First-principles data

Sn$_{3}$PtS$_{8}$ [P-3m1, no. 164] was studied in rVV10, where its harmonic mean of the directional hole effective masses equals 2.078 m₀, its G$_{Hill}$ equals 23.28 GPa, its VRH Young's modulus equals 58.63 GPa, its elastic stiffness coefficient c$_{11}$ equals 132.9 GPa and its elastic stiffness coefficient c$_{12}$ equals 38.20 GPa.
Within LDA (VWN), MgCdZnO$_{3}$ [P3m1, no. 156] (-3% (0001) biaxial strain, out-of-plane dimension fixed) is found to have a harmonic mean of the directional hole effective masses of 1.039 m₀.
Sc$_{2}$Ge$_{2}$Te$_{5}$ [P-3m1, no. 164] was studied in LDA, where its harmonic mean of the directional hole effective masses equals 0.740 m₀, its G$_{Hill}$ equals 24.96 GPa, its VRH Young's modulus equals 62.15 GPa, its elastic stiffness coefficient c$_{11}$ equals 88.86 GPa and its elastic stiffness coefficient c$_{12}$ equals 22.07 GPa.
Within r²SCAN, ScPb$_{2}$NbO$_{6}$ [Pmm2, no. 25] (under uniaxial strain of +1.6% in the [010] direction) (remark: doubtful) is found to have a harmonic mean of the directional hole effective masses of 0.572 m₀.
Sr2ZrPbO6 [P4/mmm] was studied in GGA-PBE (remark: doubtful), where its harmonic mean of the directional hole effective masses equals 1.262 m₀.
Within LDA, Ge$_{4}$SSe$_{3}$ [Pm, no. 6] (under uniaxial strain of -1% in the [001] direction) (remark: doubtful) is found to have a harmonic mean of the directional hole effective masses of 0.444 m₀.
SnTiN$_{2}$ [Ima2, no. 46] was studied in GGA-PBEsol, where its harmonic mean of the directional hole effective masses equals 0.413 m₀.
Within r²SCAN, Zn$_{2}$PbTe$_{3}$ [P3m1, no. 156] is found to have a harmonic mean of the directional hole effective masses of 0.420 m₀.